monoclinic Nb₂Mo₂CN₃ [P2/m, #10], (110) surface, film thickness 5.1 Å by DFT-PBEsol -> electronic density of states near the Fermi level (within about 0.2 eV) 0.693 states/eV per atom
hexagonal Hf₂NiAsP [P6₃/mmc, #194], (101̄0) surface, film thickness 13.0 Å by DFT (LDA) -> electronic density of states near the Fermi level (within about 0.2 eV) 0.353 states/eV per atom
tetragonal Rh₅Zn₄Si (rhodium zinc silicide) [P4/mmm, #123], (101) surface, film thickness 5.8 Å by DFT-HSE06 -> electronic density of states near the Fermi level (within about 0.2 eV) 0.410 states/eV per atom
orthorhombic InGa₂N₂As [Imm2, #44], (010) surface, film thickness 5.4 Å by DFT-HSE06 -> electronic density of states near the Fermi level (within about 0.2 eV) 0.174 states/eV per atom
tetragonal ScAgAs₂ (scandium silver arsenide) [P4/nmm, #129] by DFT (LDA) -> electronic density of states near the Fermi level (within about 0.2 eV) 0.314 states/eV per atom
monoclinic Au₂Cu₈Ge (gold copper germanide) [C2/m, #12], (110) surface, film thickness 9.6 Å by DFT (LDA) -> electronic density of states near the Fermi level (within about 0.2 eV) 0.386 states/eV per atom
orthorhombic Sr-Cu-Zn compound SrCuZn₃ [Cmcm, #63] by HSEsol -> electronic density of states near the Fermi level (within about 0.2 eV) 0.469 states/eV per atom
monoclinic Nb-V compound Nb₅V [C2/m, #12] by DFT-HSE06 -> electronic density of states near the Fermi level (within about 0.2 eV) 1.273 states/eV per atom
orthorhombic HfCoGe (hafnium cobalt germanide) [Pnma, #62], (001) surface, film thickness 14.2 Å by MS1 -> electronic density of states near the Fermi level (within about 0.2 eV) 0.796 states/eV per atom
Y2NiGe6 [Amm2], (010) surface, 4.0 Å film by DFT (LDA) -> electronic density of states near the Fermi level (within about 0.2 eV) 0.539 states/eV per atom
Ti₃Te₄ (titanium telluride), thin (110)-oriented layer, ≈7 Å thick, Te → Se substitution at the outermost Te sites by DFT (LDA) -> electronic density of states near the Fermi level (within about 0.2 eV) 0.954 states/eV per atom, maximum local spin moment 0.000 μB
triclinic Rh-Bi compound RhBi₂ [P1̄, #2], (010) surface, film thickness 12.8 Å by DFT-r2SCAN -> electronic density of states near the Fermi level (within about 0.2 eV) 0.430 states/eV per atom
rhombohedral Ti-W-Ru compound Ti₃WRu₄ [R3̄m, #166] by WC -> electronic density of states near the Fermi level (within about 0.2 eV) 1.117 states/eV per atom
Ti-Ta-Ir compound Ti₂TaIr, thin (110)-oriented layer, ≈9 Å thick, Ir → Co substitution at the outermost Ir sites by GAM -> electronic density of states near the Fermi level (within about 0.2 eV) 0.965 states/eV per atom
orthorhombic Ta-Ru compound TaRu [Cmmm, #65] by DFT (LDA) -> electronic density of states near the Fermi level (within about 0.2 eV) 0.871 states/eV per atom, average Fermi velocity 4.478 10⁵ m/s
rhombohedral Sc-Rh-Co-Pd compound Sc₄Rh₂CoPd [R3̄m, #166] by DFT-HSE06 -> electronic density of states near the Fermi level (within about 0.2 eV) 0.502 states/eV per atom